{"compound": "Ta3NbMo2", "space_group": "P4/mmm", "method": "DFT (PBEsol)", "lowest zone-center optical phonon frequency (negative if imaginary) [1/cm]": 60.21}